Computed values

SiO<sub>2</sub>(101) (α-cristobalite) with a trimethylsilyl (TMS) coverage of 2.4 nm⁻², bound through O, and an OH coverage of 2.4 nm⁻², etch step (*O)Si(CH3)3 + HI(g) → (*O)SiI(CH3)2 + CH4(g) (HI replacing CH3), 1.63 nm² cell / HSE06-D3(BJ)//r2SCAN+rVV10 (remark: not checked against measurements) / binding energy of the reactant on the surface before reaction (negative if bound) -0.23 eV / reaction energy ΔE = E(separated products) − E(separated reactants) -1.11 eV / energy of the separated products relative to the separated reactants, at the most favourable site found -1.19 eV / reaction energy from the separated reactants to the adsorbed products, before desorption -1.30 eV / energy to desorb the gaseous product 0.19 eV
(100)-oriented Si<sub>0.5</sub>Ge<sub>0.5</sub> with every surface dimer passivated as Si–OH and Ge–H, on alternate sides of the dimer row, etch step (*Ge)(*GeH)(*Si)Si(OH) + HBr(g) → (*Ge)(*GeH)SiBr(OH) + *SiH (HBr breaking the Si-Si back bond), at the Si that starts bonded to O at 1.66, Si at 2.36, Ge at 2.40 and Ge at 2.47 Å, whose 2.36 Å bond breaks, 1.22 nm² cell / r2SCAN+rVV10 (remark: not checked against measurements; one random arrangement of the alloy) / initial-state adsorption energy E<sub>ad</sub> (negative for binding) -0.46 eV